First-principles data

* LaFe2P2 (I4/mmm): r2SCAN average vibrational frequency of the lanthanum atoms 101 1/cm, average vibrational frequency of the iron atoms 212 1/cm, average vibrational frequency of the phosphorus atoms 280 1/cm
* AgIn2SbO6 (R3): r2SCAN static k value 11.5